DFT results

Task: estimate the DFT-PBEsol result for Ge2SiC in Pmm2, no. 25 (at 7.5 GPa).
Answer: volume 15.6 Å³/atom

Q: What does DFT-PBE give for ordered Nb0.5Ta0.5C in P4/mmm, no. 123?
A: The density of states within about 0.2 eV of the Fermi level is 0.342 states/eV per atom and the mean Fermi velocity is 8.474 10⁵ m/s.

Q: What does PET-OMat-S (machine-learned potential) give for CoRuGeSi in Pm?
A: The formation energy is -0.34 eV/atom.

Q: What does rev-vdW-DF2 give for MoReS4 in P-6m2, no. 187?
A: The density is 6.432 g/cm³, the mean distance to the nearest neighbour is 2.409 Å, the lattice constant a is 3.176 Å, the lattice constant c is 12.13 Å and the mean distance from the S site to its 3 nearest neighbours is 2.409 Å.

Q: What does DFT-PBEsol give for NiO in R-3m (-2.4% biaxial strain in the (11-20) plane)?
A: The net magnetic moment is 0.00 μB/atom.

Task: estimate the DFT-PBE result for HfN in P63mc, no. 186 (at 5 GPa) (remark: doubtful: it includes the strain energy of another functional's geometry).
Answer: enthalpy relative to the P63/mmc structure 499.0 meV/atom

Task: estimate the DFT-PBEsol result for Sc2InN3 in Immm, no. 71 (remark: doubtful: it includes the strain energy of another functional's geometry).
Answer: formation energy -1.28 eV/atom

Q: What does MACE-MPA-0 (machine-learned potential) give for ordered Hf0.8Ti0.2C in Immm, no. 71 (-1.6% biaxial strain in the (100) plane)?
A: The energy relative to the unstrained cell is 11.86 meV/atom and the mean in-plane stress, positive in tension is -9.943 GPa.

Q: What does DFT-r2SCAN give for Ti2V2Si3Ge in Pm, no. 6 (-1% uniaxial strain along [010])?
A: The longest distance from Si to its first shell of neighbours is 2.817 Å and the mean transverse strain is 0.346 %.

Q: What does MACE-MPA-0 (machine-learned potential) give for ordered Mg0.25Zn0.75O in P3m1, no. 156 (-3.6% biaxial strain in the (11-20) plane, other dimensions held)?
A: The energy relative to the unstrained cell is 30.40 meV/atom and the mean in-plane stress, positive in tension is -11.69 GPa.

Task: estimate the SevenNet-l3i5 (machine-learned potential) result for NiCo2SiGe in P-6m2 (-1.5% biaxial strain in the (0001) plane).
Answer: volume 12.1 Å³/atom

Task: estimate the PBE+D3 result for an ultrathin sheet of InAsS4 (remark: doubtful: the average over energy may be far from the value at the Fermi level itself, and can even change the other way).
Answer: density of states within about 0.2 eV of the Fermi level 0.372 states/eV per atom

Task: estimate the PBEsol0 result for Sn2Ge2SSe3 in Pm, no. 6.
Answer: calculated band gap 1.59 eV

Q: What does DFT-PBE give for FePtMn2 in F-43m?
A: The net magnetic moment is 1.90 μB/atom.

Task: estimate the rev-vdW-DF2 result for NaSbS2 in R-3m, no. 166.
Answer: formation energy -0.78 eV/atom

Q: What does DFT (LDA) give for Pb2ZrHfO6 in P4/mmm, no. 123?
A: The formation energy is -2.84 eV/atom.